Calculated properties

[HISS] O vacancy with added H near the amorphous HfO₂/amorphous InGa₃Zn₂O₈ interface, 0.1 Å from interface 2 on the amorphous HfO₂ side (remark: one site in one model; the glass itself may hold the carrier; the passivant doesn't stay bonded at the defect; a nearby site is lower; a lower state of another sort isn't counted; the same calculation in HSE06 missed its lab check): thermodynamic transition level ε(+3/+1) relative to the valence band maximum of amorphous InGa₃Zn₂O₈ = 3.80 eV